Computed values

| crystal | space group | case | functional | remark | result |
|---|---|---|---|---|---|
| ordered AgI0.5Br0.5 | Imm2 | - | PBE+D3 | - | volume 26.4 Å³ per atom |
| Si2 Ta2 Ti1 Zr1 | Amm2 | pressure: 3 GPa | DFT-LDA | - | density of states within about 0.2 eV of the Fermi level 0.857 states/eV per atom |
| Cd2AsBr | P3m1 | - | r2SCAN+rVV10 | doubtful: the cell is unstable against strain in DFT | shear modulus (Hill average) 5.30 GPa; Young's modulus (Hill average) 15.09 GPa; elastic constant C11 56.09 GPa; elastic constant C12 51.07 GPa; elastic constant C13 15.44 GPa; elastic constant C33 39.05 GPa |
| Al2 As2 Ga1 Sb1 | P3m1 | - | DFT-LDA | without LO-TO splitting | top optical phonon 373 cm⁻¹ |